| compound | space group | functional | refractive index extrapolated to infinite wavelength | electronic dielectric constant | real part of the complex refractive index at 589 nm | Δn (long-wavelength limit) | optical anisotropy Δn (589 nm) | Abbe number V_d |
|---|---|---|---|---|---|---|---|---|
| dolomite-type MgCd(CO3)2 | R-3, #148 | r2SCAN shifted to the HSE06 gap | 1.70 | 2.90 | 1.72 | 0.192 | 0.202 | 60 |